Calculated properties

According to a mean-field microkinetic model on RPBE//rev-vdW-DF2 (worse than guessing on published processes), NiSi deposited by thermal ALD on Ni/Si-terminated NiSi(010) (axes b < a < c), Ni(CH2CHCH2)2 then Si2H6 (doses: 10 Pa for 2 s then 100 Pa for 10 s, with 5 s purges) (remark: this model missed its lab check; growth from the precursor alone may be false; the precursor already loosens a ligand as it lands; the model has no sink for the precursor's carbon, so any that stays limits growth; saturation is unsure, as dense layers rebuild the surface; self-limited growth, with solid SiC favoured) has a net growth per cycle (GPC) of Ni at 100 °C of 3.5 atoms/nm² and a net growth per cycle (GPC) of Si at 100 °C of 3.7 atoms/nm².

At the level of a mean-field microkinetic model on RPBE//rev-vdW-DF2 (worse than guessing on published processes), thermal ALD of Ni on Ni(111) from Ni(CH2CHCH2)2, then O2 (doses: 10 Pa for 2 s then 100 Pa for 10 s, with 5 s purges) (remark: this model missed its lab check; the growth of metal is probably false, as such processes give oxides; the model has no sink for the precursor's carbon, so any that stays limits growth; saturation is unsure, as dense layers rebuild the surface; no growth of Ni, with solid NiO favoured; that may be false, as this functional puts deposition too far uphill) shows a net growth per cycle (GPC) of Ni at 100 °C of 0.00 atoms/nm².